Computed values

AlB2-type YSi2 by HSE06 → frequency of the lowest Γ-point optical mode (negative values denote imaginary frequencies) 119.7 cm⁻¹